We ran DFT-PBEsol on Sr3SeTe2 (space group P-3m1) and found that its formation energy from the elements is -1.8 eV atom⁻¹.
When TiS (space group P63/mmc) is calculated with SevenNet-0 (machine-learned potential), the formation energy from the elements is -1.4 eV atom⁻¹. When it is measured, the formation enthalpy is -65 kcal/mol (298 K).
We ran r2SCAN+D3(BJ) on AuLaSe2 (space group #58) (remark: doubtful: it includes the strain energy of another functional's geometry) and found that its formation energy from the elements is -1.5 eV atom⁻¹.
When GaAl3Mg2O8 (space group #166) is calculated with DFT-HSE06, the formation energy from the elements is -2.9 eV atom⁻¹.